{"formula": "regular C-C bond with added S near the interface of SiO2 on the polar faces of 4H-SiC (model 4)", "case": "1.1 Å from the SiO2/4H-SiC(0001) Si-face interface (interface 1), on the 4H-SiC side", "xc": "HISS", "remark": "one site in one model; a metastable level in HSE06; the defect moves or rebonds away from this site; the same calculation in HSE06 missed its lab check", "transition level above valence band of 4H-SiC (+2/+1) [eV]": 0.41, "transition level above valence band of 4H-SiC (+1/0) [eV]": 0.43}